DFT results

WAl$_2$ [Cmcm, no. 63] | r²SCAN | volume-normalised absorption cross-section of a small spherical particle in water over 400–700 nm: 8.0 μm²/μm³ | volume-normalised absorption cross-section of a small spherical particle in water over 700–1350 nm: 3.5 μm²/μm³
Cr$_6$MnFe [P4/mmm, no. 123] | r²SCAN | volume-normalised absorption cross-section of a small spherical particle in water over 400–700 nm: 8.1 μm²/μm³ | volume-normalised absorption cross-section of a small spherical particle in water over 700–1350 nm: 3.1 μm²/μm³
Ca$_3$Mg$_{11}$ [Immm, no. 71] | r²SCAN | volume-normalised absorption cross-section of a small spherical particle in water over 400–700 nm: 18 μm²/μm³ | volume-normalised absorption cross-section of a small spherical particle in water over 700–1350 nm: 2.8 μm²/μm³
V$_2$CoNiIr$_2$Al$_2$ [P$\bar{4}$m2, no. 115] | r²SCAN | volume-normalised absorption cross-section of a small spherical particle in water over 400–700 nm: 7.3 μm²/μm³ | volume-normalised absorption cross-section of a small spherical particle in water over 700–1350 nm: 4.9 μm²/μm³
HfNb15 [Pm-3m] | r²SCAN | volume-normalised absorption cross-section of a small spherical particle in water over 400–700 nm: 14 μm²/μm³ | volume-normalised absorption cross-section of a small spherical particle in water over 700–1350 nm: 4.1 μm²/μm³
Ca$_2$NiIr$_3$Sb$_4$ [P$\bar{4}$m2, no. 115] | r²SCAN | volume-normalised absorption cross-section of a small spherical particle in water over 400–700 nm: 26 μm²/μm³ | volume-normalised absorption cross-section of a small spherical particle in water over 700–1350 nm: 6.9 μm²/μm³
SrLa2Pd4As4 [Pmmm] | r²SCAN | volume-normalised absorption cross-section of a small spherical particle in water over 400–700 nm: 14 μm²/μm³ | volume-normalised absorption cross-section of a small spherical particle in water over 700–1350 nm: 6.2 μm²/μm³
AlTeS$_2$ [R$\bar{3}$m, no. 166] | r²SCAN | volume-normalised absorption cross-section of a small spherical particle in water over 400–700 nm: 27 μm²/μm³ | volume-normalised absorption cross-section of a small spherical particle in water over 700–1350 nm: 11 μm²/μm³
La3Pt4Si4 [Immm] | r²SCAN | volume-normalised absorption cross-section of a small spherical particle in water over 400–700 nm: 20 μm²/μm³ | volume-normalised absorption cross-section of a small spherical particle in water over 700–1350 nm: 8.5 μm²/μm³
ScIr$_2$Si$_2$ [P4/nmm, no. 129] | r²SCAN | volume-normalised absorption cross-section of a small spherical particle in water over 400–700 nm: 15 μm²/μm³ | volume-normalised absorption cross-section of a small spherical particle in water over 700–1350 nm: 6.5 μm²/μm³
CaMg$_3$Ag$_2$ [P6/mmm, no. 191] | r²SCAN | volume-normalised absorption cross-section of a small spherical particle in water over 400–700 nm: 26 μm²/μm³ | volume-normalised absorption cross-section of a small spherical particle in water over 700–1350 nm: 2.6 μm²/μm³
V2CrZn [P4/mmm] | r²SCAN | volume-normalised absorption cross-section of a small spherical particle in water over 400–700 nm: 8.9 μm²/μm³ | volume-normalised absorption cross-section of a small spherical particle in water over 700–1350 nm: 2.9 μm²/μm³
Y$_4$CuS$_3$ [Cmmm, no. 65] | r²SCAN | volume-normalised absorption cross-section of a small spherical particle in water over 400–700 nm: 30 μm²/μm³ | volume-normalised absorption cross-section of a small spherical particle in water over 700–1350 nm: 9.2 μm²/μm³
SrRh$_2$Zn [R$\bar{3}$m, no. 166] | r²SCAN | volume-normalised absorption cross-section of a small spherical particle in water over 400–700 nm: 16 μm²/μm³ | volume-normalised absorption cross-section of a small spherical particle in water over 700–1350 nm: 4.9 μm²/μm³
In$_4$GaSn$_5$ [Cmmm, no. 65] | r²SCAN | volume-normalised absorption cross-section of a small spherical particle in water over 400–700 nm: 4.2 μm²/μm³ | volume-normalised absorption cross-section of a small spherical particle in water over 700–1350 nm: 1.2 μm²/μm³
Mg5Rh6P [Immm] | r²SCAN | volume-normalised absorption cross-section of a small spherical particle in water over 400–700 nm: 20 μm²/μm³ | volume-normalised absorption cross-section of a small spherical particle in water over 700–1350 nm: 6.2 μm²/μm³
AgTi$_2$S$_4$ [Fd$\bar{3}$m, no. 227] | r²SCAN | volume-normalised absorption cross-section of a small spherical particle in water over 400–700 nm: 14 μm²/μm³ | volume-normalised absorption cross-section of a small spherical particle in water over 700–1350 nm: 5.6 μm²/μm³
SrGaSn [P$\bar{6}$m2, no. 187] | r²SCAN | volume-normalised absorption cross-section of a small spherical particle in water over 400–700 nm: 13 μm²/μm³ | volume-normalised absorption cross-section of a small spherical particle in water over 700–1350 nm: 12 μm²/μm³
AmZnSbO [P4/nmm, no. 129] | r²SCAN | volume-normalised absorption cross-section of a small spherical particle in water over 400–700 nm: 7.2 μm²/μm³ | volume-normalised absorption cross-section of a small spherical particle in water over 700–1350 nm: 11 μm²/μm³
Ti$_5$Si$_3$O [P6$_3$/mcm, no. 193] | r²SCAN | volume-normalised absorption cross-section of a small spherical particle in water over 400–700 nm: 14 μm²/μm³ | volume-normalised absorption cross-section of a small spherical particle in water over 700–1350 nm: 5.1 μm²/μm³
MoSb2S [C2/m] | r²SCAN | volume-normalised absorption cross-section of a small spherical particle in water over 400–700 nm: 9.0 μm²/μm³ | volume-normalised absorption cross-section of a small spherical particle in water over 700–1350 nm: 3.1 μm²/μm³
ScZr$_8$ [I4/mmm, no. 139] | r²SCAN | volume-normalised absorption cross-section of a small spherical particle in water over 400–700 nm: 16 μm²/μm³ | volume-normalised absorption cross-section of a small spherical particle in water over 700–1350 nm: 4.9 μm²/μm³
Au$_2$AgSn [Fm$\bar{3}$m, no. 225] | r²SCAN | volume-normalised absorption cross-section of a small spherical particle in water over 400–700 nm: 8.9 μm²/μm³ | volume-normalised absorption cross-section of a small spherical particle in water over 700–1350 nm: 2.7 μm²/μm³
LaScAu$_4$In$_2$ [R$\bar{3}$m, no. 166] | r²SCAN | volume-normalised absorption cross-section of a small spherical particle in water over 400–700 nm: 23 μm²/μm³ | volume-normalised absorption cross-section of a small spherical particle in water over 700–1350 nm: 3.8 μm²/μm³